| Compound | Space group | Case | Theory | Remark | Result | experiment |
|---|---|---|---|---|---|---|
| CoNi5 intermetallic | P4/mmm | (110) slab, 5.2 Å thick film | PBEsol | - | largest spin moment on one atom 1.951 μB | - |
| cesium rubidium manganese iodide (CsRbMnI6) | F-43m | - | HSE06 | - | largest spin moment on one atom 4.094 μB; energy of mixing from Rb2MnI6 and Cs2MnI6 in the Fm-3m structure 0.809 meV/atom | - |
| sodium chromium selenide (NaCrSe2) | P-3m1 | - | r2SCAN | - | largest spin moment on one atom 3.086 μB | NaCrSe2 (R-3m): ordered moment = 2.36 μB (for Cr, powder neutron diffraction) |
| tantalum vanadium oxide (Ta2VO6) | P4_2/mnm | (100) slab, 9.5 Å thick film | HSE06 | not the ground state | largest spin moment on one atom 2.595 μB | - |